{"formula": "oxygen interstitial near the heterointerface of an amorphous Al₂O₃ film on amorphous In₃GaZn₂O₈", "case": "2.5 Å into the amorphous In3GaZn2O8 from interface 2, bonded to 1 Ga + 2 In + 1 Zn at charge +1, bonded to 3 In + 1 Zn at charge -2", "xc": "DFT (r2SCAN)", "remark": "one site in one model; the glass itself may hold the carrier; the same calculation in HSE06 missed its lab check", "(0/-2) charge transition level above the VBM of amorphous In₃GaZn₂O₈ [eV]": 1.03}